Simulation summary

According to SevenNet-l3i5 (machine-learned potential), AgBaFTe in No. 129 (with the lattice vectors of EuAgTeF) has a second-order elastic constant C44 of 27.25 GPa, a Poisson's ratio (Hill) of 0.360, a polycrystalline longitudinal sound velocity of 3.672 km/s, an aggregate shear-wave velocity V_S of 1.716 km/s and a θ_D from the mean sound velocity of 203.1 K.

At the r2SCAN+D3(BJ) level, BaClPb in No. 166 shows a second-order elastic constant C44 of 21.38 GPa and a Poisson's ratio (Hill) of 0.300.

At the PET-OMat-S (machine-learned potential) level, LiNaNb₂Te₄ in No. 164 (with the lattice vectors of NaLiNb₂Se₄) shows a second-order elastic constant C44 of 80.88 GPa, a Poisson's ratio (Hill) of 0.330, a polycrystalline longitudinal sound velocity of 4.995 km/s, an aggregate shear-wave velocity V_S of 2.518 km/s and a θ_D from the mean sound velocity of 311.0 K.

At the PET-MAD-S 1.6 (machine-learned potential) level, Cl₄LiLu in No. 88 shows a second-order elastic constant C44 of 12.05 GPa, a Poisson's ratio (Hill) of 0.382, a polycrystalline longitudinal sound velocity of 3.716 km/s, an aggregate shear-wave velocity V_S of 1.625 km/s and a θ_D from the mean sound velocity of 195.4 K.

At the PET-OMat-S (machine-learned potential) level, Al₄RhScSn in No. 123 shows a second-order elastic constant C44 of 34.61 GPa, a Poisson's ratio (Hill) of 0.295, a polycrystalline longitudinal sound velocity of 5.593 km/s, an aggregate shear-wave velocity V_S of 3.014 km/s and a θ_D from the mean sound velocity of 380.7 K.

According to PET-OMat-S (machine-learned potential), CoIr in No. 141 has a second-order elastic constant C44 of 185.1 GPa, a Poisson's ratio (Hill) of 0.181, a polycrystalline longitudinal sound velocity of 4.779 km/s, an aggregate shear-wave velocity V_S of 2.983 km/s and a θ_D from the mean sound velocity of 420.9 K.

At the vdW-DF-cx level, AgTiZn₂ in No. 225 shows a second-order elastic constant C44 of 93.19 GPa, a Poisson's ratio (Hill) of 0.318, a polycrystalline longitudinal sound velocity of 4.822 km/s, an aggregate shear-wave velocity V_S of 2.491 km/s and a θ_D from the mean sound velocity of 337.1 K.

According to EAM (force field), Fe7Ni2 in P-3m1 has a second-order elastic constant C44 of 57.15 GPa, a Poisson's ratio (Hill) of 0.318, a polycrystalline longitudinal sound velocity of 5.569 km/s, an aggregate shear-wave velocity V_S of 2.875 km/s and a θ_D from the mean sound velocity of 422.3 K.

At the Stillinger-Weber (force field) level, Cd₃Hg₂SSe₄ in No. 160 shows a second-order elastic constant C44 of 24.08 GPa, a Poisson's ratio (Hill) of 0.287, a polycrystalline longitudinal sound velocity of 3.693 km/s, an aggregate shear-wave velocity V_S of 2.019 km/s and a θ_D from the mean sound velocity of 222.7 K.

At the DFT (PBEsol) level, AlSbSeZn in No. 160 shows a second-order elastic constant C44 of 24.87 GPa, a Poisson's ratio (Hill) of 0.285, a polycrystalline longitudinal sound velocity of 4.411 km/s, an aggregate shear-wave velocity V_S of 2.419 km/s and a θ_D from the mean sound velocity of 271.5 K.

According to DFT (PBEsol), H₆NiPdRb₂ in No. 164 (with the lattice vectors of K₂PdNiH₆) has a second-order elastic constant C44 of 7.94 GPa, a Poisson's ratio (Hill) of 0.316, a polycrystalline longitudinal sound velocity of 3.817 km/s, an aggregate shear-wave velocity V_S of 1.981 km/s and a θ_D from the mean sound velocity of 277.6 K.

According to PET-OMAD-S (machine-learned potential), Pd3Au2Sn3 in R-3m has a second-order elastic constant C44 of 46.20 GPa, a Poisson's ratio (Hill) of 0.398, a polycrystalline longitudinal sound velocity of 3.474 km/s, an aggregate shear-wave velocity V_S of 1.430 km/s and a θ_D from the mean sound velocity of 183.4 K.

At the PET-OMat-S (machine-learned potential) level, SrCa4Ag5 in P4/mmm shows a second-order elastic constant C44 of 16.09 GPa, a Poisson's ratio (Hill) of 0.329, a polycrystalline longitudinal sound velocity of 3.271 km/s, an aggregate shear-wave velocity V_S of 1.652 km/s and a θ_D from the mean sound velocity of 184.5 K.

According to MACE-MPA-0 (machine-learned potential), Hf3RhMn2Al3 in P-62m (remark: doubtful: it relaxed to a cell whose proportions differ from the given one's by over 8%) has a second-order elastic constant C44 of 80.14 GPa, a Poisson's ratio (Hill) of 0.310, a polycrystalline longitudinal sound velocity of 4.391 km/s, an aggregate shear-wave velocity V_S of 2.302 km/s and a θ_D from the mean sound velocity of 302.1 K.

At the MACE-MPA-0 (machine-learned potential) level, Al₆IrNiPt₂ in No. 156 shows a second-order elastic constant C44 of 78.24 GPa, a Poisson's ratio (Hill) of 0.294, a polycrystalline longitudinal sound velocity of 5.449 km/s, an aggregate shear-wave velocity V_S of 2.941 km/s and a θ_D from the mean sound velocity of 390.6 K.

At the MACE-MPA-0 (machine-learned potential) level, Ga₁₀La₂Pt in No. 139 shows a second-order elastic constant C44 of 31.72 GPa, a Poisson's ratio (Hill) of 0.314, a polycrystalline longitudinal sound velocity of 3.934 km/s, an aggregate shear-wave velocity V_S of 2.049 km/s and a θ_D from the mean sound velocity of 250.7 K.